DFT results

| compound | symmetry | case | theory | remark | result |
|---|---|---|---|---|---|
| monoclinic HfO<sub>2</sub> | P2<sub>1</sub>/c | W–Ca defect pair (WHf–CaHf), charge +1, spin 1/2, about C1 symmetry, nucleus: Ca with 7 O at 2.22 to 2.43 Å, part of the defect, 2.27 Å from the atom with the most spin | PBEsol on HSE06 geometries | this charge is never the stable one; the isotropic part lacks core polarization | isotropic hyperfine coupling constant a<sub>iso</sub> of ⁴³Ca 0.42 MHz; anisotropic ⁴³Ca hyperfine constant b (A∥ = a + 2b) -0.50 MHz |
| 4H-SiC | - | Ca at the Si position (CaSi), 4H polytype, charge +1, spin 3/2, on the quasi-cubic site of Si, about Cs symmetry, nucleus: C with 4 Si at 1.88 to 1.89 Å, 2.86 Å from the atom with the most spin, mean of 2 alike | r2SCAN on HSE06 geometries | a state with opposed spins is lower; the ground state is unsure; in a test radical the isotropic part was over 25% off the all-electron value | isotropic HFCC for ¹³C 5.82 MHz; ¹³C anisotropic hyperfine parameter b (A∥ = a + 2b) 2.15 MHz |
| amorphous Ga-Zn oxide (Ga:Zn = 5:1) | - | O atom (bonded to 3 Ga; 2.68 Å from the defect) at interstitial H (charge -1; as H on metal; nearest metals Zn at 1.6 Å, Ga at 1.8 Å, Ga at 2.7 Å, Ga at 2.8 Å and Ga at 2.8 Å) | HSE06 on r2SCAN geometries | such values missed their lab check; a learned potential made the glass; usually not the lowest form at this charge | ¹⁷O quadrupole coupling C_Q (eQV_zz/h) 5.85 MHz |
| Zn<sub>3</sub>MgSe<sub>4</sub> | P-43m | Ru at the Zn position (RuZn), ordered compound, μ<sub>i</sub> set to the pure elements | r2SCAN with HSE06 band edges | not checked against measurements | formation energy with the Fermi level at midgap 3.25 eV; preferred defect charge q with the electron chemical potential at mid-gap 0.00 e |
| a 4-atom In cluster on bare Ge(100), with buckled dimers (p(2×2)) | - | lowest form found, unreacted with the surface | rev-vdW-DF2 | the same calculation in r2SCAN+rVV10 missed its lab check | energy gain per atom on clustering of isolated adatoms (positive if clustering is favorable) 0.11 eV; binding energy per atom relative to free atoms (positive = bound) 2.55 eV; binding energy relative to separate adsorbed clusters of 2 and 2 atoms (positive if bound) 0.06 eV |
| I-covered Ru(0001) at a coverage of 7.9 I atoms/nm², starting from the clean surface | - | reaction I(g) → I(surface), 0.76 nm^2 surface supercell | r2SCAN+rVV10 | this method missed its lab check | mean energy change of the reaction on going from zero to this coverage -2.90 eV |
| corundum (Al<sub>2</sub>O<sub>3</sub>) | - | Zr–Si defect pair (ZrAl–SiAl), charge -1, spin 1/2, about C1 symmetry, nucleus: Al with 6 O at 1.71 to 2.15 Å, 3.38 Å from the atom with the most spin | PBEsol on HSE06 geometries | this charge is never the stable one | ²⁷Al quadrupolar coupling constant -11.6 MHz; N↑ − N↓ in the atom's Voronoi cell 0.006 electrons |
| ZnMgSe<sub>2</sub> | P-4m2 | Pt at the Zn position (PtZn), atomically ordered alloy | r2SCAN+rVV10 | the spin is unsure | Pt site-projected magnetic moment inside the PAW augmentation sphere, defect charge -1 0.52 Bohr magnetons |
| amorphous InGaZnO_x (In/Ga/Zn molar ratio 1/1/2) | - | In atom (neighbours O at 2.14, 2.17, 2.18 and 2.18 Å; H at 2.38 Å; nearest metal Zn at 2.75 Å; 2.02 Å from the defect) with the most spin in its sphere at an O vacancy holding one H (charge 0; as H on metal; the missing O was bonded to 3 In and 1 Zn; nearest metals Zn at 1.9 Å, In at 2.0 Å, In at 2.3 Å, In at 2.6 Å and Zn at 3.7 Å) | HSE06 on r2SCAN geometries | a learned potential made the glass; it may ionize in a larger cell; this form is never the stable one in HSE06 | s-like net spin within the atom's PAW radius 0.186 electrons; atomic p spin population (PAW sphere) 0.061 electrons; local d spin magnetization in the PAW sphere 0.005 electrons |
| a bilayer of α-In2Se3-type Al2Se3 (fourfold side up) on α-In2Se3-type Al2Se3 (fourfold side down) in AbBcA BaCcB stacking | - | sites lettered from the bottom, anions in capitals | optB86b-vdW | not checked against measurements | out-of-plane potential difference (top minus bottom, in vacuum) 24.4 mV; interlayer shear mode frequency in the rigid-layer approximation 13.6 cm-1; rigid-layer breathing mode frequency 26.1 cm-1; electrostatic potential offset Δφ of the upper layer relative to the lower (averaged over atomic positions) 21.5 mV |
| reactant complex for gas-phase oxidative addition of SiH2Cl2 to IrCl3 to give IrH(SiHCl2)Cl3 | - | spin triplet | PBE0-D3(BJ)//ωB97X-D3(BJ) | not checked against measurements; strong spin-orbit coupling is left out | enthalpy change from the free reactants at 298 K -60.7 kJ mol⁻¹ |
| diamond cubic Si | - | Cl–Se defect pair (Cl<sub>i</sub>–Se<sub>Si</sub>), charge 0, spin 1/2, about Cs symmetry, nucleus: Si with 3 Si at 2.34 to 2.35 Å and 1 Se at 2.41 Å, 4.15 Å from the atom with the most spin | r2SCAN on HSE06 geometries | probably depends on the cell's size; sensitive to the k-mesh | N↑ − N↓ in the atom's Voronoi cell 0.059 electrons |
| O interstitial near the interface of a-Al<sub>2</sub>O<sub>3</sub> and the (-201) face of β-phase Ga<sub>2</sub>O<sub>3</sub> | - | inside the amorphous Al<sub>2</sub>O<sub>3</sub> film, 3.1 Å off interface 1, +2 state bonded to 2 aluminum and 1 oxygen, -2 state bonded to 3 aluminum | HSE06 | one site in one model; its depth differs with its charge; this method missed its lab check; includes rebonding | vertical level above valence band of β-Ga2O3 (charge +1 to 0) 4.53 eV; E<sub>relax</sub> after vertical transition (+1 → 0) 2.35 eV; mass-weighted structural difference between the equilibrium geometries in charge states +1 and 0 16.5 amu^½ Å |
| antimony substituted on a Si site at the CSL interface between C54-type TiSi<sub>2</sub>(001) and Ta-terminated WC-type TaN(0001) | - | 1 solute per 1.38 nm², 7:19 surface-cell coincidence, twist 4.2°, TaN strain -1.2% and -1.8%, axes set so that a < b < c | r2SCAN | not checked against measurements; an idealized interface, with no sites tried inside the TaN; the host has moments that may be an artifact | solute segregation energy to the energetically preferred site from a substitutional site in bulk TiSi<sub>2</sub> (negative if bound) -0.38 eV |
| bare AlN(10-10) | - | surface N atom (bonded to 4 Al, and to W of the adsorbate; 0.8 Å below the adsorbate-free surface's top heavy atom) beside reacted W(NtBu)2(NMe2)2 (split into C10H24N3W (on Al and N) and C2H6N (on Al)), coverage 0.59 per nm² | r2SCAN ΔSCF on r2SCAN+rVV10 geometries | its lab check passed, but had no case like this; other products may be lower | BE(N 1s) relative to E<sub>vac</sub> of the surface prior to adsorption (single-line experimental calibration) 401.45 eV; N 1s binding energy shift relative to the substrate peak 0.35 eV; initial-state component of the N 1s binding energy shift with respect to the substrate line 0.50 eV; screening component of the substrate-referenced nitrogen 1s binding-energy shift -0.15 eV |
| HfCl<sub>4</sub>* + SiI<sub>3</sub>* → HfCl<sub>3</sub>* + SiClI<sub>3</sub>* on Si-terminated HfSi(210), indexed in the b < c < a setting | - | - | rev-vdW-DF2 | this method puts whole depositions too far uphill; an adsorbate has partly split; a pose with a barely broken bond is lower | reaction energy with each species adsorbed separately 0.72 eV |